Simulation summary

crystal; space group; case; functional; remark; result; expt.
HfCrN2; P-6m2; -; DFT-PBEsol; -; "crystallographic density Dx 10.82 g cm⁻³; mean nearest-neighbour (NN) spacing 2.124 angstrom; unit cell dimension a 2.985 angstrom; lattice parameter c 5.141 angstrom; mean bond length between the Cr site and its 6 nearest neighbours 2.098 angstrom"; -
2H-SiGe; -; -; DFT-PBEsol; -; "crystallographic density Dx 3.947 g cm⁻³; mean nearest-neighbour (NN) spacing 2.392 angstrom; unit cell dimension a 3.899 angstrom; lattice parameter c 6.437 angstrom; mean bond length between the Ge site and its 4 nearest neighbours 2.396 angstrom"; -
In1 N4 Sc2 Y1; Cccm; -; DFT-PBEsol; -; "crystallographic density Dx 5.915 g cm⁻³; mean nearest-neighbour (NN) spacing 2.256 angstrom; unit cell dimension a 6.516 angstrom; cell length b 9.247 angstrom; lattice parameter c 6.516 angstrom"; -
antifluorite Na2S; Fm-3m; ε_biax = -0.5% in the (001) plane; DFT-PBE; -; "crystallographic density Dx 1.850 g cm⁻³; mean nearest-neighbour (NN) spacing 2.833 angstrom; minimum first-shell distance around Na 2.833 angstrom; distance from sodium to the furthest atom in its first coordination sphere 2.833 angstrom; strain perpendicular to the (001) plane 0.293 %"; unstrained Na2S (cubic, Fm-3m): density 1.856 g/cm³ (287 K)
Ag1 Na1 S1; I4/mmm; -; DFT-r2SCAN; -; "crystallographic density Dx 3.280 g cm⁻³; mean nearest-neighbour (NN) spacing 2.481 angstrom; unit cell dimension a 10.99 angstrom; lattice parameter c 5.461 angstrom; mean bond length between the S site and its 2 nearest neighbours 2.344 angstrom"; -
Ge1 I1 P1 Yb1; R3m; -; rev-vdW-DF2; -; "crystallographic density Dx 6.297 g cm⁻³; mean nearest-neighbour (NN) spacing 2.782 angstrom; unit cell dimension a 3.984 angstrom; lattice parameter c 23.23 angstrom; mean bond length between the I site and its 3 nearest neighbours 3.069 angstrom"; -
Mg1 O2 Zn1; R-3m; -; DFT (LDA); -; "crystallographic density Dx 5.480 g cm⁻³; mean nearest-neighbour (NN) spacing 2.087 angstrom; unit cell dimension a 2.974 angstrom; lattice parameter c 14.45 angstrom; smallest separation between any zinc atom and another atom 2.116 angstrom"; -
As1 Mn1 Pt1; F-43m; -; DFT-PBEsol; -; "crystallographic density Dx 10.38 g cm⁻³; mean nearest-neighbour (NN) spacing 2.565 angstrom; unit cell dimension a 5.924 angstrom; mean bond length between the As site and its 4 nearest neighbours 2.565 angstrom"; -
Cr1 Fe3; R-3m; -; DFT-PBE; not the ground state; "crystallographic density Dx 8.334 g cm⁻³; mean nearest-neighbour (NN) spacing 2.486 angstrom; unit cell dimension a 2.486 angstrom; lattice parameter c 24.52 angstrom; mean bond length between the Fe site and its 12 nearest neighbours 2.492 angstrom"; -
Hf1 K1 La1 O6 Ti1; F-43m; -; DFT-PBEsol; -; "crystallographic density Dx 6.519 g cm⁻³; mean nearest-neighbour (NN) spacing 2.130 angstrom; unit cell dimension a 7.989 angstrom; mean bond length between the Ti site and its 6 nearest neighbours 1.943 angstrom"; -
Ge2 S3 Se1; P3m1; -; PBE+D3(BJ); -; "crystallographic density Dx 4.420 g cm⁻³; mean nearest-neighbour (NN) spacing 2.446 angstrom; unit cell dimension a 3.455 angstrom; lattice parameter c 11.64 angstrom; mean bond length between the Ge site and its 6 nearest neighbours 2.455 angstrom"; -
La2 O6 Pb1 Zr1; R32; -; DFT-PBEsol; -; "crystallographic density Dx 6.564 g cm⁻³; mean nearest-neighbour (NN) spacing 2.174 angstrom; unit cell dimension a 6.191 angstrom; lattice parameter c 15.37 angstrom; mean bond length between the La site and its 6 nearest neighbours 2.398 angstrom"; -
Si5GeP8; Pm; -; DFT-PBE; -; "crystallographic density Dx 2.566 g cm⁻³; mean nearest-neighbour (NN) spacing 2.253 angstrom; unit cell dimension a 9.652 angstrom; cell length b 3.649 angstrom; lattice parameter c 9.678 angstrom; β angle of the conventional unit cell 118.9 degrees"; -
KAgCl2; P4/mmm; -; DFT-PBEsol; -; "crystallographic density Dx 3.723 g cm⁻³; mean nearest-neighbour (NN) spacing 2.883 angstrom; unit cell dimension a 4.105 angstrom; lattice parameter c 5.767 angstrom; mean bond length between the K site and its 6 nearest neighbours 2.896 angstrom"; -
Cu2 Ru3; P-3m1; -; DFT-PBE; -; "crystallographic density Dx 9.988 g cm⁻³; mean nearest-neighbour (NN) spacing 2.438 angstrom; unit cell dimension a 4.048 angstrom; lattice parameter c 5.040 angstrom; mean bond length between the Cu site and its 11 nearest neighbours 2.586 angstrom"; -
B5 N6 Sc1; R32; -; PBE+D3(BJ); -; "crystallographic density Dx 2.693 g cm⁻³; mean nearest-neighbour (NN) spacing 1.507 angstrom; unit cell dimension a 4.620 angstrom; lattice parameter c 18.32 angstrom; mean bond length between the Sc site and its 3 nearest neighbours 1.945 angstrom"; -
Ge1 O4 Zr1; P2_1/m; -; DFT-PBEsol; -; "crystallographic density Dx 5.542 g cm⁻³; mean nearest-neighbour (NN) spacing 1.842 angstrom; unit cell dimension a 5.488 angstrom; cell length b 3.650 angstrom; lattice parameter c 6.936 angstrom; β angle of the conventional unit cell 100.6 degrees"; -
Hf1 Mo1 Se5; Pm; pressure: 2.5 GPa; DFT-PBE; -; "crystallographic density Dx 6.049 g cm⁻³; mean nearest-neighbour (NN) spacing 2.459 angstrom; avg. 1NN shell distance (Se site) 2.547 angstrom"; -
Cd2SSe; R-3m; -; DFT-PBEsol; -; "crystallographic density Dx 6.613 g cm⁻³; mean nearest-neighbour (NN) spacing 2.745 angstrom; unit cell dimension a 3.903 angstrom; lattice parameter c 19.18 angstrom; mean bond length between the Cd site and its 6 nearest neighbours 2.763 angstrom"; -
Br1 F6 Na1; R-3; -; DFT-PBEsol; -; "crystallographic density Dx 3.336 g cm⁻³; mean nearest-neighbour (NN) spacing 1.990 angstrom; unit cell dimension a 7.392 angstrom; lattice parameter c 6.843 angstrom; mean bond length between the Na site and its 12 nearest neighbours 2.771 angstrom"; -
HgSiNBi; P3m1; -; DFT-PBE; -; "crystallographic density Dx 7.891 g cm⁻³; mean nearest-neighbour (NN) spacing 2.140 angstrom; unit cell dimension a 4.034 angstrom; lattice parameter c 6.745 angstrom; mean bond length between the Bi site and its 4 nearest neighbours 2.782 angstrom"; -
Al4 Se3; R-3m; -; rev-vdW-DF2; -; "crystallographic density Dx 4.057 g cm⁻³; mean nearest-neighbour (NN) spacing 2.714 angstrom; unit cell dimension a 3.746 angstrom; lattice parameter c 34.84 angstrom; mean bond length between the Al site and its 6 nearest neighbours 2.730 angstrom"; -
Al4 As3 P1; Cm; -; DFT-PBE; -; "crystallographic density Dx 3.304 g cm⁻³; mean nearest-neighbour (NN) spacing 2.435 angstrom; unit cell dimension a 13.31 angstrom; cell length b 4.015 angstrom; lattice parameter c 6.948 angstrom; β angle of the conventional unit cell 100.1 degrees"; -
Be3 Pb1 S2 Se2; R3m; -; DFT-PBEsol; -; "crystallographic density Dx 4.999 g cm⁻³; mean nearest-neighbour (NN) spacing 2.243 angstrom; unit cell dimension a 3.582 angstrom; lattice parameter c 40.92 angstrom; mean bond length between the Pb site and its 4 nearest neighbours 2.897 angstrom"; -